Simulation summary

Within r2SCAN+rVV10, a surface Si atom (bonded to 3 Si, and to O of the adsorbate; level with the adsorbate-free surface's top heavy atom) beside reacted hexafluoroacetylacetone (enol) (turned into C5H3F6O2 (with H from the slab, on Si)) on Si(100)-(2×1), with one H on each dimer atom (coverage 0.85 per nm²) (remark: other products may be lower) is found to have a shortest bond length Si-Si of 2.36 Å, a longest bond length Si-Si of 2.40 Å and a bond length Si-O (to the adsorbate) of 1.68 Å.